Computed values

Zr6PtSn (Pm-3) by PET-OMAD-S (machine-learned potential) (remark: without LO-TO splitting) → ω_max(Γ) 225 cm⁻¹
monoclinic C₁₈H₁₉F₂FeN₆O₃S₂ (No. 9) by LDA → net magnetization 0.10 Bohr magnetons per atom
tetragonal Al₂Co₂AuFeTi₂ (No. 115), under biaxial strain of +1.5% in the (001) plane by PBEsol → density of states within about 0.4 eV of the Fermi energy 0.639 states/eV per atom, maximum local spin moment 1.043 Bohr magnetons, strain-induced change in total energy 4.098 meV atom⁻¹, half-trace of the in-plane stress tensor (compression negative) 2.983 GPa
tetragonal Ni₂GdP₂ (No. 139) by PBEsol → density of states within about 0.2 eV of the Fermi energy 0.339 states/eV per atom, spin polarization near E_F -2.50 %, maximum local spin moment 6.750 Bohr magnetons
Co7Al (Fm-3m) by PET-OMat-S (machine-learned potential) → atomic volume 11.1 A^3/atom
monoclinic C₈H₄N₂ (No. 14) by LDA → calculated E_gap 3.32 eV
tetragonal Ga₃B₂P₂Sb₃ (No. 119) by SevenNet-l3i5 (machine-learned potential) (remark: doubtful: it relaxed to a cell whose proportions differ from the given one's by over 8%) → B_0 50 GPa
L10 PdCo by PBEsol → atomic volume 12.7 A^3/atom
LaZn2GeC (Cmcm) by PBEsol → atomic volume 17.0 A^3/atom
rhombohedral Mg₇Se₆Te (No. 160) by r²SCAN → effective mass of electrons 0.22 m₀
orthorhombic carbon ditelluride (No. 72), external pressure of 6 GPa by rVV10 → atomic volume 22.3 A^3/atom
C12H18P2O5 (P1), at 1.5 GPa by r2SCAN+D3(BJ) → effective mass of electrons 2.05 m₀